Q: What does TASK give for a C vacancy near the interface of Al2O3 on 4H-SiC(0001) (1.4 Å into the 4H-SiC from interface 1, the Si face, (0001), of 4H-SiC against Al2O3, at a site bonded to 4 Si) (remark: one site in one model; shallow levels aren't counted; the defect moves or rebonds away from this site)?
A: The lowest-formation-energy charge state with the Fermi level at the valence band edge of 4H-SiC is 2 e and the stable charge state at the CBM of 4H-SiC is -2 e.

Task: estimate the r2SCAN-D4/SMD//B3LYP-D4 with no outer waters and a literature proton hydration energy result for aqueous dissociation ([Au(C₂H₅NO₂)(OH)(H₂O)₂]^2+ = [Au(C₂H₄NO₂)(OH)(H₂O)]^+ + H₂O + H^+) (ligand, in any protonation state: glycinate) (remark: the same calculation in ωB97M-V/SMD missed its lab check; the method's mean absolute error on like measurements is 4.0 log units).
Answer: pK_a at 25 °C -11.3

Q: What does DFT-PBEsol give for O diffusion along the coincidence interface of Ru(0001) with TiN(001) (16:11 heterointerface supercell, azimuthal angle 4.3°, misfit strain of 3.1% and -0.2% accommodated in TiN) (remark: the same calculation in r2SCAN missed its lab check; an idealized interface)?
A: The energy penalty for substitutional occupancy by O relative to its most stable state there is 0.00 eV and the interstitial oxygen energy relative to the most stable oxygen state there is 0.30 eV.

Q: What does ωB97M-V//ωB97X-D3(BJ) give for the gas-phase dissociative ionization e⁻ + SeMe(tBu) → Se(tBu)⁺ + CH3 + 2 e⁻ (remark: not checked against measurements)?
A: The minimum energy thermochemically required for the reaction at 0 K is 11.04 eV.

Task: estimate the r2SCAN+rVV10 result for rock-salt MgO with 4 Ba for Mg in 16 formula units (one quasi-random cell, stress-free, space group P1) (remark: not checked against measurements; the rock-salt cell is probably only metastable; the rock-salt cell is partly reconstructed).
Answer: maximum deviation of magnesium from its ideal crystallographic position 1.68 Å and maximum deviation of oxygen from its ideal crystallographic position 1.38 Å

Task: estimate the HSE06 ΔSCF on r2SCAN+rVV10 geometries result for a C atom (bonded to H and 2 C; C-C 1.38 to 1.48 Å) of intact adsorbed Pt(MeCp)Me3 on clean (100) surface of germanium with p(2×2) ordering of buckled dimers (θ = 0.78 nm⁻²) (remark: not checked against measurements; partly dissociated, with a bond stretched by over 18%; at best metastable, as a reacted form is lower; less sure, as electrons probably drifted into a level that the hole pulls down).
Answer: core-level C 1s binding-energy shift (relative to C bonded to H, 2 C and Pt in gaseous Pt(MeCp)Me3, 1.41, 1.43 and 2.33 Å from its heavy neighbours) -1.01 eV

Task: estimate the PBE0-D3(BJ)//ωB97X-D3(BJ) result for the gas-phase dissociative ionization e⁻ + LaH(tBu)2 → La(tBu)2 + H⁺ + 2 e⁻ (remark: not checked against measurements).
Answer: minimum energy thermochemically required for the reaction at 0 K 16.42 eV

Q: What does r2SCAN+rVV10 give for HfO₂:Lu (Pca2₁, 6.25% cation-site substitution, 1.56% of O sites vacant for charge balance) (biaxially strained (-2%) (111) film, single Hf₃₀Lu₂O₆₃ SQS, coherent polarization reversal, O-crossing path through Pbcm (cation planes traversed))?
A: The mean displacement of the anion sublattice relative to the cation sublattice is 0.677 Å and the mean effective charge of an anion over its switching displacement is -2.03 e.

Q: What does DFT-r2SCAN give for Mn migration by the vacancy mechanism in OsAl [Pm-3m] (on Os's site, paired with a vacancy of Os)?
A: The Bader charge of Mn in the lowest-energy configuration is 0.16 e, the μ(Mn) in the lowest-energy state is 3.44 μB, the ΔV_rel (ground state) is 0.5 Å³, the nearest manganese-aluminum separation in the lowest-energy state is 2.62 Å and the nearest manganese-osmium separation in the lowest-energy state is 2.86 Å.

Task: estimate the HSE06 ΔSCF on r2SCAN+rVV10 geometries result for a C atom (in C5CrO5; bonded to O and Cr; C-O 1.15 Å, C-Cr 1.83 Å) of the adsorbed product of the step Cr(CO)6 → Cr(CO)5* + CO on α-cristobalite SiO₂(101) with 4.9 Q³ silanols/nm² (θ = 0.61 nm⁻²) (remark: not checked against measurements; the product may have lower forms; less sure, as electrons probably drifted into a level that the hole pulls down).
Answer: ΔBE(C 1s) vs. C bonded to O and Cr in Cr(CO)₆(g) -1.60 eV

Task: estimate the binary-encounter-Bethe (BEB) theory on G0W0 levels//ωB97X-D3(BJ) result for gaseous Ta(tBu)Cl4 (name: (tert-butyl)tetrachlorotantalum) (remark: not checked against measurements).
Answer: Maxwellian-averaged ionization rate coefficient at an electron temperature of 2 eV 5.5e-16 m³/s, Maxwellian-averaged ionization rate coefficient at an electron temperature of 3 eV 5.4e-15 m³/s, Maxwellian-averaged ionization rate coefficient at an electron temperature of 5 eV 3.9e-14 m³/s and Maxwellian-averaged ionization rate coefficient at an electron temperature of 10 eV 2.1e-13 m³/s

Task: estimate the r2SCAN with HSE06 band edges result for Ta substituting for Mg in ordered Mg₀.₁₂₅Zn₀.₈₇₅Se [F-43m] (ordered alloy, elemental reference states for all atomic chemical potentials) (remark: not checked against measurements).
Answer: formation energy for E_F in the middle of the band gap 3.25 eV and q minimizing the formation energy E_f(q) at E_F = E_g/2 above the VBM 1 e